DFT results

formula & functional & O adsorption energy at 1/4 ML coverage [eV] & oxygen adsorption energy for the coverage step from 1/4 to 1/2 ML [eV] & Φ(1/4 ML) − Φ(clean) [eV] & out-of-plane O vibration frequency at 1/4 monolayer [cm-1] \\
\hline
oxygen on Re(0001) at +3% strain & r2SCAN (VASP, free layers: 2, layers: 6) & -4.04 & -3.88 & 0.02 & 525 \\